DFT results

According to perturbation theory (r2SCAN), PdSeS in P2_12_12_1, no. 19 (temperature: 300, bands: hse06, carriers: electrons, doping: 19) has an electronic dielectric constant supplied to AMSET of 13.2. At the perturbation theory (r2SCAN) level, PbSnGeTe3 in Cm, no. 8 (temperature: 600, bands: hse06, carriers: holes, doping: 19) shows an electronic dielectric constant supplied to AMSET of 30.1. According to perturbation theory (r2SCAN), Ge2Si2IBr in P3m1, no. 156 (temperature: 300, bands: hse06, carriers: electrons, doping: 19) has an electronic dielectric constant supplied to AMSET of 7.9. According to perturbation theory (r2SCAN), KMgSb in P4/nmm, no. 129 has an electronic dielectric constant supplied to AMSET of 6.6. At the perturbation theory (r2SCAN+U) level, AgCu3O2 in Ibam, no. 72 (temperature: 900, bands: hse06, carriers: electrons, doping: 19) shows an electronic dielectric constant supplied to AMSET of 6.7. At the perturbation theory (r2SCAN) level, KBiTi2O6 in I4mm, no. 107 (temperature: 300, bands: hse06, carriers: holes, doping: 19) shows an electronic dielectric constant supplied to AMSET of 5.0. At the perturbation theory (r2SCAN) level, Ag2ZnSiTe4 in I-4 (temperature: 900, bands: hse06, carriers: holes, doping: 19) shows an electronic dielectric constant supplied to AMSET of 9.2. According to perturbation theory (r2SCAN), AgThNTe in P4/nmm (temperature: 600, bands: hse06, carriers: holes, doping: 19) has an electronic dielectric constant supplied to AMSET of 9.5.